First-principles data

At the r2SCAN level, a single H atom trapped in an O vacancy in amorphous InGaZnO4, cooled at 3 K/ps (0 charge state, H–Zn bond lengths 1.57 Å and 1.80 Å, shortest H···O distance 2.19 Å) (remark: a learned potential made the glass) shows a Bader atomic charge of H of -0.43 e.
According to scalar-relativistic CCSD(T), the Ne–Nb pair (neutral atoms, isolated) (zero of energy at infinitely separated atoms, lowest electronic state obtained) (remark: not checked against measurements) has a potential energy of interaction with the atoms 1.3 Å apart of 19.93 eV, a potential energy of interaction with the atoms 1.4 Å apart of 12.93 eV, a potential energy of interaction with the atoms 1.5 Å apart of 8.369 eV, a potential energy of interaction with the atoms 1.6 Å apart of 5.457 eV, a potential energy of interaction with the atoms 1.8 Å apart of 2.146 eV and a potential energy of interaction with the atoms 2 Å apart of 0.833 eV.
At the LDA on r2SCAN+rVV10 geometries level, Nb-for-Ga substitution at the (10-10) 180° domain wall of wurtzite-structure GaN (inversion boundary IDB* with zigzag structure, defect with q = +2, periodic wall area 99 Å² per defect, wall moved without bending) (remark: not checked against measurements; uncorrected for its images' field, which can attract the wall) shows an energy barrier for the DW to step through the point defect, easy direction of motion of 2.690 eV, an Ea for the wall step through the defect, harder direction of 2.862 eV, an overall DW propagation barrier across the defect site (easier direction) of 3.662 eV and an overall barrier to wall passage through the defect, higher-barrier direction of 3.707 eV.
According to CCSD(T)//ωB97X-D3(BJ), the gas-phase ligand-exchange reaction Ti(CH3)Cl3 + AlH3 → TiHCl3 + AlH2(CH3) (remark: not checked against measurements) has a heat of reaction ΔH at 298 K of 18.2 kJ mol⁻¹.